When CsBi2CuS4 (cesium bismuth copper sulfide) [No. 36] (gap: HSE06, wavelength: 589, thickness: 500) is calculated with r2SCAN+rVV10 with independent particles and HSE06's gap, at long wavelengths, the long-wavelength refractive index (IPA) is 3.19 and the zero-frequency birefringence at the independent-particle level is 0.215. When Ba2Nb5O8 (barium niobium oxide) [No. 123] is calculated with r²SCAN, the density is 6.82 g/cm³, the decomposition energy (negative if stable) is 95 meV atom⁻¹, the energy of cohesion is 6.53 eV per atom and the density of states at the Fermi level is 0.27 per eV per atom. We ran r²SCAN on NiAsSe [No. 198] and found that its magnetic moment is 0.00 μB/atom. We ran PBEsol, quasi-harmonic to first order on orthorhombic TiNiSi [Pnma] and found that its average linear thermal expansion coefficient at room temperature (PBEsol) is 8.3 10⁻⁶/K, its PBEsol mean coefficient of linear thermal expansion (CLTE) between 300 and 1000 K is 9.4 10⁻⁶/K, its mode-averaged Grüneisen parameter at room temperature calculated with the PBEsol functional is 1.63 and its PBEsol thermal pressure coefficient at room temperature is 4.57 MPa/K. We ran r²SCAN on Li3OsO4 (lithium osmium oxide) [No. 43] and found that its formation enthalpy is -1.75 eV per atom. When MnTl2SiSe4 [No. 121] is calculated with HSE, the calculated Eg (direct) is 1.19 eV. We ran r2SCAN+rVV10 on SrIn2P2 (strontium indium phosphide) [No. 194] and found that its magnetic moment is 0.00 μB/atom. When the (105) surface of Nb4Al [I4/mmm] is calculated with r²SCAN, the WF is 4.50 eV. When BaYCuSe3 [Cmcm] is calculated with r²SCAN, the formation enthalpy is -1.85 eV per atom. We ran r²SCAN on intermetallic Mn8Co3Ni5 [No. 221] and found that its largest atom-resolved magnetic moment is 3.50 μB, its μ_0M_s is 2.23 T, its magnitude of the spin polarization at the Fermi level is 88 % and its energy by which FM order is favored over the best competing order is 141 meV per magnetic atom. We ran r²SCAN on V5NbGe2C [No. 38] and found that its rigidity modulus is 108 GPa and its elastic modulus (E) is 274 GPa. When KNaCuAs (potassium sodium copper arsenide) [No. 51] is calculated with GGA-PBEsol, the V/N is 23.9 Å^3/atom.